Simulation summary

r2SCAN, Reuss's bound at 300 K run on Al₇BN₈ [Cm] finished: Reuss bulk modulus at 300 K by r2SCAN = 214.1 GPa
r²SCAN run on Cs₂ReN₃ [Cc] finished: volume = 23.9 Å³/atom
r²SCAN run on LiAg₂Sb [I4/mmm] finished: phonon-limited resistivity at 300 K along the best direction in r2SCAN = 24.00 μΩ cm, ratio of the highest to the lowest resistivity by direction in r2SCAN = 1.50, phonon-limited resistivity at 77 K by Ziman's formula in r2SCAN = 6.45 μΩ cm, rise of the phonon-limited resistivity with temperature at 300 K in r2SCAN = 0.346 % per K, Drude lifetime of the electrons at 300 K in r2SCAN = 9.5 fs, plasma energy in r2SCAN = 4.08 eV
r²SCAN run on ZnBeP₂ON₄ [Cmc2₁] finished: volume = 9.6 Å³/atom
r²SCAN run on ZnO (zinc oxide) [P6₃mc] finished: lattice thermal conductivity along a at 300 K by the Boltzmann equation in r2SCAN = 37.46 W/(m K), lattice thermal conductivity along b at 300 K by the Boltzmann equation in r2SCAN = 37.46 W/(m K), lattice thermal conductivity along c at 300 K by the Boltzmann equation in r2SCAN = 36.99 W/(m K), free path beyond which half of the heat is carried at 300 K by the Boltzmann equation in r2SCAN = 98.2 nm, mean lattice thermal conductivity with one isotope of each element at 300 K by the Boltzmann equation in r2SCAN = 41.19 W/(m K), share of the heat-carrying phonons' scattering that is by four-phonon collisions at 300 K by the Boltzmann equation in r2SCAN = 13.0 %; vs measured: ZnO (wurtzite, P63mc): thermal conductivity = 60 W/(m K) (in the basal plane), thermal conductivity = 69 W/(m K) (along c)
r2SCAN+rVV10 run on Ba₃SrBi₃ [R3c] finished: formation energy = -1.14 eV/atom
r²SCAN run on Ba₂SrC₆F₅ [P3m1] finished: net magnetic moment = 0.00 μB/atom
r²SCAN run on Sr₈LaHf₃V₆O₂₇ [P3̄1m] (remark: the magnetic order is undecided) finished: largest atomic moment = 0.91 μB, magnetisation = 0.00 T, size of the spin polarisation at Fermi level = 0.00 %, lead of parallel spins over the best other order = -3 meV per magnetic atom